Crystal, Space group, System, Method, Remark, Result, experiment
Br1 Cl1 H2 Pb2 Se2, "Cm, #8", -, HSE06, doubtful: it includes the strain energy of another functional's geometry, energy of mixing from HPbSeBr and HPbSeCl in the C2/m structure -0.517 meV/atom, -
C2 Hf1 Nb1 Ta1, "C2, #5", -, HSE06, -, theoretical band gap 0.00 eV, -
antiperovskite Sr₃NSb, "Pm3̄m, #221", "-3% biaxial strain in the (001) plane, other dimensions held", AM05, -, "energy relative to the unstrained cell 21.39 meV/atom; mean in-plane stress, positive in tension -4.415 GPa", -
Hg4 Se5 Te1 Zn2, "Cm, #8", -, PBEsol, -, elastic Debye temperature 169.8 K, -
F2 O2 Sb1 Y1, "P4̄m2, #115", -, r2SCAN, -, mean electron effective mass 0.47 electron masses, -
Li1 S3 V1, "Cm, #8", -, optB88-vdW, -, hole mass (harmonic mean over directions) 1.540 m_e; shear modulus (Hill average) 8.57 GPa; Young's modulus (Hill average) 23.18 GPa; Poisson's ratio (Hill average) 0.352; longitudinal speed of sound in a polycrystal 4.000 km/s, -
silver metaborate, "C2/c, #15", -, rVV10, without LO-TO splitting, highest zone-center phonon frequency 1171 cm⁻¹, -
Cu3 Mg2 S4 Te1, "R3m, #160", +1.5% uniaxial strain along [0001], r2SCAN, without LO-TO splitting, highest zone-center phonon frequency 403 cm⁻¹, -
Cu2 O5 Sc2 Sr3 Te2, "I4/mmm, #139", -, MACE-MPA-0+D3(BJ) (machine-learned potential), -, formation energy -2.44 eV per atom, -
NaCuC2, P4/mmm, +2% biaxial strain in the (110) plane, LDA, -, theoretical band gap 1.11 eV, -
YSc4InN6, Pmmm, -, AM05, -, theoretical smallest direct gap 0.396 eV, -
Zr3TiO, Pm-3m, -, SevenNet-l3i5 (machine-learned potential), -, lowest optical phonon at the zone centre (negative if imaginary) 96.10 cm⁻¹, -
Ag2 Be1 S4 Si1, "I4̄, #82", -, PBEsol, -, bulk modulus 80 GPa, -
Y3LuZn2In2, I4mm, -, HSE06, -, volume 24.4 Å³ per atom, -
kesterite Ag₂ZnSnTe₄, -, -, HSE06, -, formation energy -0.34 eV per atom, -
Al1 Ir1 S1, "Pmn2₁, #31", -, MACE-MPA-0 (machine-learned potential), -, formation energy -0.46 eV per atom, -
cotunnite-type CaCl2, Pnma, -, r2SCAN, -, mean electronic relative permittivity 3.171; long-wavelength refractive index (mean over directions) 1.781, "CaCl2 (hydrophilite, Pnnm): refractive index 1.605 (at 589 nm)"
Al1 Cu2 In1 Se4, "I4̄, #82", -, PET-OMAD-S (machine-learned potential), -, formation energy -0.50 eV per atom, -
Ta5Fe, P4/mmm, -2.4% biaxial strain in the (100) plane, HSE06, -, net magnetic moment 0.10 μB per atom, -
Bi1 F6 Li1 Zn1, "P3, #143", -, r²SCAN+D3(BJ)+SOC, -, formation energy -2.61 eV per atom, -
Au3 Sb1 Se4, "P4̄3m, #215", -, SCAN, -, density of states within about 0.2 eV of the Fermi level 0.646 states/eV per atom, -
nickel disulfide, "Pnnm, #58", on the lattice of NiSe2, PBEsol, -, lowest optical phonon at the zone centre (negative if imaginary) 71.06 cm⁻¹, -
Al1 Pd2 Ta1, "P4/mmm, #123", +2% biaxial strain in the (001) plane, HISS+SOC, without LO-TO splitting, highest zone-center phonon frequency 282 cm⁻¹, -
As1 B2 P1, "P4̄m2, #115", -1.2% uniaxial strain along [100], r2SCAN, -, "energy relative to the unstrained cell 2.159 meV/atom; uniaxial stress, positive in tension -4.490 GPa", -
MoRuIrO6, P3m1, -, HSE06, -, elastic constant C44 157.7 GPa; largest spin moment on one atom 1.403 μB, -
CsCl-type LaCd, Pm-3m, -, MACE-MPA-0 (machine-learned potential), without LO-TO splitting, highest zone-center phonon frequency 102 cm⁻¹, -
Y2SnSe4, C2/m, -, mBJ, -, theoretical band gap 1.17 eV, -
Ca2 Ni1 Rh3, "R3̄m, #166", -2% uniaxial strain along [1-100], r2SCAN, -, mean transverse strain 0.672 %, -
Ag2 Ni3 Sn2, "R3̄m, #166", -, HSE06, -, volume 15.8 Å³ per atom, -
Hf5 O6 Zr1, "P6̄, #174", -, SevenNet-0 (machine-learned potential), -, volume 12.6 Å³ per atom, -
CdBe4SSe4, I-4m2, -, LDA, -, theoretical band gap 2.15 eV, -
Hf2TiPt9, P-3m1, -0.75% biaxial strain in the (0001) plane, HSE06, -, theoretical band gap 0.00 eV, -